First-principles data

LAK on r2SCAN geometries run on low-density amorphous structure of InGaZnO4 at 5.24 grams per cubic centimetre, Ga atom (bonded to 4 O at 1.80 to 1.87 Å), defect-free, quenched sample 1 (remark: such values missed their lab check; a learned potential made the glass) finished: quadrupole coupling C_Q of ⁷¹Ga = -14.0 MHz